Simulation summary

Crystal & Symmetry & System & Theory & Remark & Result \\
\hline
YWN$_3$ & P2$_1$/m & yttrium on the tungsten site & r2SCAN with HSE06 band edges & further charges may be stable & ε(1+/2+) − E$_v$ 0.94 eV; E$_c$ − ε(1+/2+) 1.44 eV; ε(3−/1+) − E$_v$ 1.25 eV; E$_c$ − ε(3−/1+) 1.14 eV \\
ordered ZnTe$_{0.5}$Se$_{0.5}$ & P3m1 & tellurium on the zinc site, Wyckoff site 1b, x = 1/3, y = 2/3, z = 0.47 & HSE06 & further charges may be stable & ε(1+/2+) − E$_v$ 0.22 eV; E$_c$ − ε(1+/2+) 1.28 eV; ε(0/1+) − E$_v$ 0.55 eV; E$_c$ − ε(0/1+) 0.95 eV; ε(2−/0) − E$_v$ 1.18 eV; E$_c$ − ε(2−/0) 0.32 eV \\